{"compound": "(010) SnGe2SeTe2 surface", "space_group": "Cm", "system": "film thickness 10.4 Å", "method": "HSE06@PBE", "ionization potential [eV]": 4.7}
{"compound": "SnBiSbS4", "system": "neutral Bi on the Sb site in a sheet, calculated in a cell of 28 atoms", "method": "r2SCAN", "remark": "doubtful", "ionization potential [eV]": 6.0}
{"compound": "(11-20) LiSbTe2 surface", "space_group": "P-3m1", "system": "film thickness 8.5 Å", "method": "r2SCAN+rVV10", "ionization potential [eV]": 4.8}
{"compound": "WSeTe", "space_group": "P63mc", "system": "sheet, 3 layers", "method": "HSE06", "remark": "doubtful", "ionization potential [eV]": 5.7}
{"compound": "(11-20) In3P2As surface", "space_group": "P3m1", "system": "film thickness 4.2 Å", "method": "LDA", "ionization potential [eV]": 5.4}
{"compound": "corundum-type In2O3", "space_group": "R-3c", "system": "(0001) surface, 14.5 Å film", "method": "HSE06@PBE", "ionization potential [eV]": 7.5, "experiment": "In2O3 (Ia-3): ionisation energy = 8.15 eV"}
{"compound": "(001) MgZr2O5 surface", "space_group": "Cmcm", "system": "film thickness 5.2 Å", "method": "HSE06@PBE", "ionization potential [eV]": 6.7}
{"compound": "(100) t-ZrO2 surface", "system": "film thickness 5.4 Å", "method": "HSE06@PBE", "ionization potential [eV]": 6.1}
{"compound": "(110) tetragonal SiS2 surface", "system": "film thickness 9.7 Å", "method": "r2SCAN", "ionization potential [eV]": 7.0}
{"compound": "GeS2", "space_group": "P42/nmc", "system": "2D sheet, 2-layer-thick film", "method": "HSE06@PBE", "ionization potential [eV]": 6.3}
{"compound": "BTaO4", "space_group": "I41/amd", "system": "(110) surface, 4.4 Å film", "method": "PBEsol", "ionization potential [eV]": 7.9}
{"compound": "SnSi2CGe2", "space_group": "P3m1", "system": "(11-20) surface, 7.5 Å film", "method": "PBE", "ionization potential [eV]": 4.6}
{"compound": "ordered W0.5Mo0.5Se2", "space_group": "Pmmn", "system": "2D sheet, 1 monolayer", "method": "HSE06@PBE", "ionization potential [eV]": 5.3}
{"compound": "(110) Ba2S3 surface", "space_group": "I41md", "system": "film thickness 8.6 Å", "method": "r2SCAN+D3(BJ)", "ionization potential [eV]": 4.3}
{"compound": "ZrS2", "system": "2D sheet", "method": "HSE06", "ionization potential [eV]": 7.0}
{"compound": "SnS2", "system": "2D sheet", "method": "revTPSS", "ionization potential [eV]": 6.9}
{"compound": "(110) ordered Ge0.5Si0.5O2 surface", "space_group": "C2221", "system": "film thickness 10.2 Å", "method": "PBE", "ionization potential [eV]": 8.3}
{"compound": "(110) alpha-ThSiO4 surface", "system": "film thickness 7.6 Å", "method": "r2SCAN", "ionization potential [eV]": 7.2}
{"compound": "ZnPTe3", "space_group": "C2/m", "system": "2D sheet, 2-layer-thick film", "method": "optB88-vdW", "ionization potential [eV]": 5.1}
{"compound": "W2MoS6", "space_group": "Cm", "system": "2D sheet, 1 monolayer", "method": "PBE+D3(BJ)", "ionization potential [eV]": 5.8}
{"compound": "KF", "space_group": "Fm-3m", "system": "(001) surface, 21.2 Å film", "method": "HSE06@PBE", "ionization potential [eV]": 7.8, "experiment": "KF (Fm-3m): ionisation energy = 10.44 eV (photoelectric threshold)"}
{"compound": "SnGe2S3Se3", "space_group": "P31m", "system": "2D sheet, 2-layer-thick film", "method": "PBE+D3(BJ)", "remark": "doubtful", "ionization potential [eV]": 5.6}
{"compound": "ZrSnS4", "space_group": "P2/m", "system": "2D sheet, 3-layer-thick film", "method": "rVV10", "ionization potential [eV]": 6.7}
{"compound": "BiSbSeTe2", "system": "neutral Te vacancy (next to 3 Sb) in a sheet, calculated in a cell of 35 atoms", "method": "PBE", "ionization potential [eV]": 4.7}